Calculated properties

| Compound | Space group | Theory | Remark | Energy of mixing from Li4Ag3 and Zn4Ag3 in the I4/mmm structure [meV/atom] |
|---|---|---|---|---|
| Ag$_{6}$Zn$_{5}$Li$_{3}$ | Amm2, #38 | AM05 | doubtful: it includes the strain energy of another functional's geometry | -43.33 |